Computed values

Compound	Space group	System	Theory	Remark	Result
CaGa₂B₂O₇	#167	-	MACE-MPA-0 (machine-learned potential)	-	highest zone-center phonon frequency of the computed cell 1220 1/cm
Be₆NiO₈	#225	-	DFT-PBEsol	-	highest zone-center phonon frequency of the computed cell 916.2 1/cm; Voigt-Reuss-Hill Poisson ratio ν_VRH 0.242; aggregate compressional wave velocity VP 9.975 km s⁻¹; polycrystalline shear wave velocity 5.816 km s⁻¹; θD from elastic constants 1023 K
Sn₃Te₂S₄	-	atomically thin sheet	DFT-PBEsol	-	highest zone-center phonon frequency of the computed cell 317.6 1/cm
La₃Ni₂N₃SbP	#63	-	PET-OMat-S (machine-learned potential)	-	highest zone-center phonon frequency of the computed cell 735.9 1/cm; La₃Ni₂N₃P₂–La₃Ni₂N₃Sb₂ mixing energy (I4/mmm endmembers as reference) 10.41 meV per atom
Ba₃PbMg₂F₁₂	#38	-	SevenNet-0 (machine-learned potential)	-	highest zone-center phonon frequency of the computed cell 491.7 1/cm; Ba₂MgF₆–Pb₂MgF₆ mixing energy (I4/mmm endmembers as reference) -16.11 meV per atom
NiPt₃TiSi₃	#35	-	PET-OMat-S (machine-learned potential)	-	highest zone-center phonon frequency of the computed cell 330.0 1/cm
In2ZrBr6	R-3	-	optB88-vdW	-	highest zone-center phonon frequency of the computed cell 220.2 1/cm
Ba₂SnPbOs₂O₁₂	#5	-	SevenNet-0 (machine-learned potential)	-	highest zone-center phonon frequency of the computed cell 714.0 1/cm; BaPbOsO₆–BaSnOsO₆ mixing energy (P312 endmembers as reference) -1.638 meV per atom
CoAg₃Ti₄	#21	-	MACE-MPA-0 (machine-learned potential)	-	highest zone-center phonon frequency of the computed cell 240.5 1/cm
Ca₂Ag₃AuGe₂S₄Se₄	#3	-	PET-MAD-S 1.6 (machine-learned potential)	doubtful: it relaxed to a cell whose proportions differ from the given one's by over 8%	highest zone-center phonon frequency of the computed cell 358.7 1/cm; CaAu₂GeS₂Se₂–CaAg₂GeS₂Se₂ mixing energy (C2 endmembers as reference) 5.026 meV per atom